Crystal, Space group, Theory, Remark, Lowest zone-centre optic mode frequency (negative when imaginary) [1/cm]
TaNi2Cu, "I4/mmm, #139", MACE-MPA-0 (machine-learned potential), -, 136.6
Rb2TaCl3F, "Immm, #71", MACE-MPA-0 (machine-learned potential), doubtful: it relaxed to a cell whose proportions differ from the given one's by over 8%, 33.34